[r2SCAN] La2Ir3Si (R-3m): V_zz at the Ir nucleus = 21.0 ×10²¹ V/m², EFG asymmetry (Ir) = 0.69
[r2SCAN + SOC] Cu2MnGaTe4 (I-42m): magnetocrystalline anisotropy coefficient = 0.057 MJ/m³, magnetic anisotropy energy (MAE) = 0.077 meV per magnetic atom
[HSE06 + SOC] Sr4BiAsO (I4mm), CB electrons: thermoelectric power (TEP) at 600 K with doping of 1e+18 per cubic centimetre = -448 uV/K, thermoelectric power (TEP) at 600 K with doping of 1e+19 per cubic centimetre = -257 uV/K, thermoelectric power (TEP) at 600 K with doping of 1e+20 per cubic centimetre = -112 uV/K
[r2SCAN + SOC] NbFe2Ni9 (P4/mmm): magnetocrystalline anisotropy coefficient = -0.49 MJ/m³, magnetic anisotropy energy (MAE) = -0.069 meV per magnetic atom
[r2SCAN] Nb6VAu (Cmmm): V_zz at the Au nucleus = -8.39 ×10²¹ V/m², EFG asymmetry (Au) = 0.11
[r2SCAN + SOC] BaFe2C2 (I4/mmm): orbital contribution to the Fe magnetic moment with spins oriented along the c axis = 0.017 Bohr magnetons, Fe orbital moment for magnetization along the a axis = 0.041 Bohr magnetons
[HSE06] BaMnAsO6 (P312): largest magnitude of the magnetisation integrated over one Mn-centred atomic sphere = 2.51 Bohr magnetons, largest magnitude of the magnetisation integrated over one O-centred atomic sphere = 0.15 Bohr magnetons
[r2SCAN + SOC] VCr3Al2C2 (P3m1): magnetocrystalline anisotropy coefficient = 0.18 MJ/m³, magnetic anisotropy energy (MAE) = 0.034 meV per magnetic atom
[r2SCAN] V6PtSb (Pm-3): Weiss temperature θ_W = 1.4 K
[r2SCAN + SOC] Bi4SiSe7 (P-3m1), valence-band holes (remark: The undoped crystal's own electrons and holes change the coefficient by 10 μV/K or more up to 10¹⁹ per cm³ at 300 K, up to 10²⁰ at 600 K and up to 10²¹ at 900 K, and the second set's often at heavier doping and lower temperature too. Those values, of which some even have their sign reversed, hang on the gap, and on giving electrons and holes the same relaxation time. r2SCAN usually makes a gap too narrow. HSE06 gives these bands a gap of 0.22 eV): thermoelectric power (TEP) at 300 K with doping of 1e+18 per cubic centimetre = -8 uV/K, thermoelectric power (TEP) at 300 K with doping of 1e+21 per cubic centimetre = 89 uV/K
[r2SCAN with HSE06 band edges] La6WO12 (R-3), point defect V_W, in the growth that favours it most: E_f(q = -2, E_F = E_VBM) = 10.43 eV
[r2SCAN] NbIrPd (Cmcm), Mössbauer signal from 193Ir nuclei: ΔE_Q(Ir) = 3.58 mm/s, V_zz at the Ir nucleus = 23.2 ×10²¹ V/m², EFG asymmetry (Ir) = 0.07
[r2SCAN+U] CaCoOsO6 (P312): EFG asymmetry (Co) = 0.58
[r2SCAN+rVV10] Pd(SO4)2 (C2/m), at 600 K: cutoff frequency for 50% of the phonon heat transport = 81 cm^-1
[r2SCAN] Ti2CoNi (Amm2): mean spins by Hirshfeld partitioning (Co) = 0.55 μB
[r2SCAN] Fe6GaSi (P4/mmm): lowest volume plasmon energy E_p = 18.67 eV, plasmonic quality factor −ε_1/ε_2 at 633 nm = 0.01